DFT results

r2SCAN gives an O atom (bonded to 3 In; 3.81 Å from the defect) at an O vacancy holding one H (charge +1; as H on metal; the missing O was bonded to 4 In; nearest metals In at 2.0 Å, In at 2.5 Å, In at 2.6 Å, In at 3.0 Å and In at 3.7 Å) in amorphous In2O3 (remark: not checked against measurements; a learned potential made the glass; without the cell's charged background, about 0.2 eV higher per unit of positive charge; with the core hole its sign may differ) an initial-state O 1s core-level binding energy shift relative to the O average in the defect-free film of 0.14 eV and an initial-state contribution to the O 1s binding energy shift, referenced to the same atom with no defect present of 0.07 eV.

HISS predicts that O_i in a-Ga-Zn-O (Ga:Zn = 5:1) (at a site where it rests at charge 0 as a peroxide ion, with O bonded to Ga at 1.90 Å, Ga at 2.23 Å, Zn at 2.36 Å, and O bonded to Ga at 1.96 Å, Ga at 2.08 Å) (remark: a learned potential made the glass; not checked against measurements, and a related check on crystals missed; a single hole may be bound too weakly; one site in one model) has an effective correlation energy U of -0.85 eV.

PBEsol ΔSCF on r²SCAN+rVV10 geometries predicts that an N atom (in C8H22MoN4; bonded to 2 C and Mo) of reacted Mo(NMe2)4 (split into C8H22MoN4 (on W) and 2 × H (on W)) on bare (110)-oriented tungsten surface (coverage 0.88 per nm²) (remark: not checked against measurements; other products may be lower; a charge-transfer final state, so the main line may lie higher) has a core-level N 1s binding-energy shift (relative to N bonded to 2 C and Mo in gaseous Mo(NMe2)4, after adding the adsorbate-free surface's work function) of -0.88 eV.

r²SCAN+rVV10 gives wurtzite-structure Al0.75Sc0.25N with 6.25% cation-site occupancy by hafnium and 2.08% charge-compensating metal-site vacancies ((0001) film at +2% biaxial strain, one quasi-random Al32Sc12Hf3N48 cell) (remark: not checked against measurements) a √(C33^D/ρ) of 8.00 km/s.

PBEsol (partly with r²SCAN force constants) + T-matrix and Boltzmann transport predicts that Li incorporated on the Al sublattice (Li_Al) in α-Al2O3 (charge -2, no free-carrier scattering, 1e20 defects/cm³, averaged over directions) (remark: the same calculation in r2SCAN missed its lab check on dopants that give free carriers; the defect's scattering is probably a little low) has a relative lowering of the 300 K lattice thermal conductivity of 11 % and an excess thermal resistivity at 300 K of 3.2 m K/kW.

ωB97X-D3(BJ) gives gaseous Ta(O)Me2 (name: dimethyloxotantalum) a Ta–O interatomic distance of 1.708 Å, a center-to-ligand Ta-C separation of 2.154 Å, a ∠C–Ta–C of 118 deg and a θ(C–Ta–O) of 110 deg.

LAK on r²SCAN geometries predicts that a Zn atom (neighbours O at 1.91, 1.95 and 1.95 Å; nearest metal Zn at 2.77 Å; 3.96 Å from the defect) at an O vacancy holding one H (charge 0; as H on metal; the missing O was bonded to 4 Zn; nearest metals Zn at 1.8 Å, Zn at 1.8 Å, Zn at 2.2 Å, Zn at 2.7 Å and Zn at 3.3 Å) in amorphous oxide of Ga and Zn in the atomic ratio 1:5 (remark: a learned potential made the glass; it may ionize in a larger cell; this form is never the stable one in HSE06) has a spin-up minus spin-down s-electron count in the atomic PAW sphere of 0.041 electrons, a p spin population ρp inside the atom's PAW sphere of 0.050 electrons and a local d spin magnetization in the PAW sphere of 0.011 electrons.

r²SCAN+rVV10 gives the reaction Si-CH3 + NH3 → Si-NH2 + CH4 of one molecule with one Si-CH3 bond in a-SiCN:H with 39 at.% H (modeled as Si36N22C28H54) (at one 1.86 Å bond picked for a low transition state, with the attacked Si bonded to 2 N and 2 C, and the leaving C to 3 H and 1 Si at angles of 110°, 111° and 112° to the bond) (remark: barely checked against measurements; the glass is a bond-switching model; probably about 0.2 eV too low, to judge by coupled cluster on molecules) a transition state energy ETS (referenced to the free gas and pristine glass) of 1.67 eV and an energy barrier relative to the most stable pre-reaction complex at the bond of 2.05 eV.